Co1 Fe8 Ni3 in P-3m1, #164 was studied in AM05 (remark: doubtful: it includes the strain energy of another functional's geometry), where its E_f equals 0.1 eV atom⁻¹.
La1 Nb1 O6 Sr2 in P4/mmm, #123 was studied in MACE-MPA-0 (machine-learned potential), where its volume per atom equals 17 Å³ per atom.
Within DFT-PBEsol, Hf3 O8 Si1 in P2/m, #10 is found to have an a-axis lattice constant of 4.649 angstrom, a cell length b of 3.117 angstrom, a c-axis length of 9.368 angstrom, a density of 8.461 g/cc, an avg. NN distance r_NN of 1.949 angstrom and a β (conventional cell) of 91.45 °.
Within MACE-MPA-0 (machine-learned potential), MgCuZnO3 in P3m1 is found to have a bulk modulus of 116 GPa.
Within vdW-DF-cx, Fe6 Ge6 Nb1 in P6/mmm, #191 is found to have a net magnetic moment μ of 0.6 μ_B/atom.
Ni5 Sn5 V4 Zr1 in R3m, #160 was studied in DFT-PBE, where its net magnetic moment μ equals 0.3 μ_B/atom.
Within DFT-r2SCAN, Ag1 Au1 Cu1 in I4mm, #107 (at p = 16 GPa) (remark: doubtful) is found to have a mean bond length between the Au site and its 10 nearest neighbours of 2.728 angstrom.
Within DFT-PBE, Li2 Ni1 Pt1 Zn4 in R-3m, #166 is found to have a volume per atom of 13 Å³ per atom.